{"compound": "Mo(111) bearing a layer of Mo adatoms", "system": "1.2 nm² surface supercell", "method": "rev-vdW-DF2", "remark": "not checked against measurements; lies above a mixture of thinner and denser layers in rev-vdW-DF2", "mean formation energy per adsorbate (3.3 per nm², against Mo(s)) [eV]": 0.14, "mean formation energy per adsorbate (7.5 per nm², against Mo(s)) [eV]": 0.05, "mean formation energy per adsorbate (9.2 per nm², against Mo(s)) [eV]": 0.13, "mean formation energy per adsorbate (11.6 per nm², against Mo(s)) [eV]": 0.03, "mean formation energy per adsorbate (13.3 per nm², against Mo(s)) [eV]": 0.05}